Within r²SCAN+D3(BJ), an atomically thin sheet of As2S3 (space group P-1) (thickness 1 layer) (remark: doubtful: it includes the strain energy of another functional's geometry) is found to have a cleavage energy of 0.28 J/m2. A (100)-oriented surface of orthorhombic ZnCl2 (slab thickness = 9.6 Å) was studied in DFT-PBE, where its electron affinity equals 3.86 eV. A (001)-oriented surface of rock-salt CsI (slab thickness = 11.7 Å) was studied in DFT-r2SCAN, where its ionization potential equals 5.67 eV. Experiment gives CsI (Pm-3m) an ionisation energy of 6.4 eV (photoemission threshold). Within DFT-PBE, a Bi_Ge center (site 1 of 3) in ordered Ge0.375Si0.625 (space group P1) (on 1 of 12 sublattice sites) is found to have a lattice constant a of 3.960 Å, a lattice constant b of 6.877 Å, a lattice constant c of 6.885 Å, a mean distance from the doped site to its 4 nearest neighbours of 2.692 Å and a change in volume per atom of 1.875 %. Within DFT-PBE, a Sc_Nb center in Nb (space group Im-3m) (on 1 of 32 sublattice sites) is found to have a lattice constant a of 3.315 Å, a mean distance from the doped site to its 8 nearest neighbours of 2.929 Å and a change in volume per atom of 0.593 %. A (100)-oriented surface of CuRbTe (space group P4/nmm) (slab thickness = 11.8 Å) was studied in DFT-PBE, where its mean distance to the nearest neighbour equals 2.885 Å, its distance between the film's outermost nuclei equals 10.07 Å and its shortest distance between two atoms equals 2.601 Å. A (100)-oriented surface of CoThSi3 (space group I4mm) (slab thickness = 12.4 Å) was studied in DFT-r2SCAN, where its work function equals 3.94 eV. Within HSE06@PBE, a sheet of Bi2Te2Se (space group R-3m) (3 layers) is found to have a computed smallest direct gap of 0.606 eV. As measured, bulk Bi2Te2Se (R-3m) has a band gap of 0.3 eV. Within DFT-PBE, a (110)-oriented surface of Zr2CO (space group P4/mmm) (slab thickness = 6.9 Å) (remark: doubtful: it includes the strain energy of another functional's geometry) is found to have a surface energy of 1.20 J/m2. Within PET-OMAD-S (machine-learned potential), a (010)-oriented surface of MoWGeSi3 (space group Amm2) (slab thickness = 6.8 Å) is found to have a surface energy of 2.08 J/m2. Within SevenNet-l3i5+D3(BJ) (machine-learned potential), the (100) surface of Zn5S2Se2Te (space group I-4m2) (8.1 Å film) is found to have a surface energy of 0.57 J/m2. Within HSE06@PBE, a (010)-oriented surface of SnPb2Se2Te (space group Imm2) (slab thickness = 6.2 Å) is found to have a computed smallest direct gap of 1.228 eV.